First-principles data

When Hf on Al's site next to a vacancy of N in wurtzite AlN (P63mc) (charge -1, spin 1/2, about C1 symmetry, nucleus: Al with 3 N at 1.92 to 1.95 Å, 2.76 Å from the atom with the most spin) is calculated with PBEsol on HSE06 geometries (remark: the isotropic part lacks core polarization), the isotropic ²⁷Al hyperfine coupling a is -28.1 MHz and the axial ²⁷Al hyperfine coupling b (A∥ = a + 2b) is 2.44 MHz.
We ran r2SCAN on HSE06 geometries on Hf(Al)–H(i) in corundum (alumina) (charge +1, spin 1/2, about C1 symmetry, nucleus: Al with 6 O at 1.84 to 2.01 Å, 3.49 Å from the atom with the most spin) (remark: this charge is never the stable one; the isotropic part lacks core polarization) and found that its isotropic ²⁷Al hyperfine coupling a is 6.05 MHz and its axial ²⁷Al hyperfine coupling b (A∥ = a + 2b) is 1.06 MHz.